First-principles data

crystal	symmetry	method	incompressibility [GPa]
Rb2Nb3O5Cl7	C2/c	DFT (r2SCAN)	34
Pd$_{8}$Hf	I4/mmm	DFT (r2SCAN)	186